compound; space group; functional; bulk modulus [GPa]
cubic La₄PS₃; Pm3̄m, cubic; r²SCAN+rVV10; 86
orthorhombic intermetallic Ir₆ZnAl₅; Cmmm, orthorhombic; r2SCAN meta-GGA; 250
CaMn5Cl12; C2/m; r²SCAN+U+rVV10; 23
monoclinic MnCrVSe₄ (manganese chromium vanadium selenide); Cm, monoclinic; r2SCAN meta-GGA; 70